Simulation summary

According to DFT (r2SCAN), ZnSnSi2O6 [C2/c] has a hole mass (at 3° from c) of 2.1 m_e, a hole mass (at 3° from the normal to the bc plane) of 19 m_e and a hole mass (along b) of 22 m_e. At the r2SCAN+U level, RbFeF4 [P4/mbm] shows a hole mass (in the ab plane) of 5.2 m_e and a hole mass (along c) of 6.5 m_e. According to r2SCAN+rVV10, TcSO6F [P21/c] has a hole mass (at 3° from c) of 4.8 m_e and a hole mass (along b) of 12 m_e. At the DFT (r2SCAN) level, BaAl2Si2O8 [P-3m1] shows a hole mass (in the ab plane) of 1.4 m_e and a hole mass (along c) of 22 m_e. At the DFT (r2SCAN) level, CdPaPuO6 [P4_2nm] shows a hole mass (in the ab plane) of 17 m_e and a hole mass (along c) of 3.5 m_e. At the DFT (r2SCAN) level, K2RuBr2F4 [C2/m] shows a hole mass (at 15° from the normal to the ab plane) of 1.9 m_e, a hole mass (along b) of 3.5 m_e and a hole mass (at 15° from a) of 16 m_e. At the DFT (r2SCAN) level, Cs2Rb3PuO6 [C2/m] shows a hole mass (along b) of 3.0 m_e, a hole mass (at 14° from the normal to the bc plane) of 3.2 m_e and a hole mass (at 14° from c) of 6.6 m_e. According to r2SCAN+rVV10, BaLaO2Cl [P4mm] has a hole mass (in the ab plane) of 3.2 m_e. At the DFT (r2SCAN) level, rhabdophane-type LaPO4 shows a hole mass (in the ab plane) of 5.3 m_e and a hole mass (along c) of 5.2 m_e. At the DFT (r2SCAN) level, RbBiMo2O8 [P21/c] shows a hole mass (along c) of 1.2 m_e, a hole mass (along b) of 6.3 m_e and a hole mass (normal to the bc plane) of 30 m_e. According to r2SCAN+rVV10, CsNaO [P4/nmm] has a hole mass (in the ab plane) of 3.1 m_e and a hole mass (along c) of 31 m_e. According to DFT (r2SCAN), NaLiTi3O7 [Fmmm] has a hole mass (along a) of 0.85 m_e, a hole mass (along b) of 1.6 m_e and a hole mass (along c) of 22 m_e. According to r2SCAN+rVV10, AsPS4 [P-1] has a hole mass (at 9° from b) of 3.8 m_e, a hole mass (at 9° from the normal to the bc plane) of 4.6 m_e and a hole mass (at 2° from the normal to the ab plane) of 13 m_e. According to r2SCAN+rVV10, C10H5Cl4NS2 [P2_1] has a hole mass (along a) of 5.9 m_e, a hole mass (along b) of 6.5 m_e and a hole mass (normal to the ab plane) of 23 m_e. According to r2SCAN+rVV10, C11H8Br2 [P21] has a hole mass (along b) of 2.9 m_e, a hole mass (at 16° from the normal to the ab plane) of 8.0 m_e and a hole mass (at 16° from a) of 8.3 m_e. At the DFT (r2SCAN) level, Rb3TlTe2O8 [P-3m1] shows a hole mass (in the ab plane) of 2.2 m_e and a hole mass (along c) of 38 m_e.